Computed values

According to DFT-r2SCAN, Nb (Im-3m) (in shear on (110) along [1-10], other stresses relaxed) (remark: not checked against measurements; approximate; only a few wavevectors were tested) has a σ$_{true}$ at first loss of stability (elastic instability) of 2.66 GPa and an engineering shear strain at the onset of instability of 5.3 %.
According to DFT-r2SCAN, TaC (Fm-3m) (in tension along [110], other stresses relaxed) (remark: not checked against measurements; approximate; only a few wavevectors were tested) has a critical true stress σ$_c$ (phonon instability occurs first) of 32.6 GPa and a relative elongation ΔL/L$_0$ at the first loss of stability of 7.6 %.
At the DFT-r2SCAN level, hafnium diboride (P6/mmm, #191) (AlB$_2$-type, uniaxial tension along [2-1-10], other stress components relaxed) (remark: not checked against measurements; approximate; only a few wavevectors were tested) shows a σ$_{true}$ at first loss of stability (elastic instability) of 45.5 GPa and a relative elongation ΔL/L$_0$ at the first loss of stability of 10.9 %.
At the DFT-r2SCAN level, ruthenium monosilicide (Pm-3m, #221) (sheared along [001] on the (110) plane with hydrostatic pressure held at 8 GPa, remaining stresses relaxed, stress and strain referenced to the hydrostatically compressed crystal) (remark: not checked against measurements; approximate; only a few wavevectors were tested) shows a critical true stress σ$_c$ (phonon instability occurs first) of 13.7 GPa and an engineering shear strain at the onset of instability of 12.8 %.